Computed values

H_fcc/Ru(0001) at θ_H = 1, C atom (bonded to 3 H and C; one of 2 alike) of intact adsorbed 3-hexyne, surface coverage 0.99 nm⁻²
functional: RPBE ΔSCF on r²SCAN+rVV10 geometries
remark: not checked against measurements; at best metastable, as a reacted form is lower; a bond of the surface opens
core-level C 1s binding-energy shift (relative to C bonded to 3 H and C in gaseous hexyne, after adding the adsorbate-free surface's work function): -1.06 eV

hydroxylated α-cristobalite SiO₂(101) (single silanols, 4.9 OH/nm²), C atom (in C8H22HfN3; bonded to 3 H and C; one of 4 alike) of the adsorbed product of the step O-Hf(NEt2)3* + NH3 → O-Hf(NH2)(NEt2)2* + HNEt2 (earlier: Hf(NEt2)4 binds at O-H and loses NEt2 as HNEt2), surface coverage 0.61 nm⁻²
functional: PBEsol ΔSCF on r²SCAN+rVV10 geometries
remark: not checked against measurements; the product may have lower forms
core-level C 1s binding-energy shift (relative to C bonded to 3 H and C in gaseous Hf(NEt2)4): -0.06 eV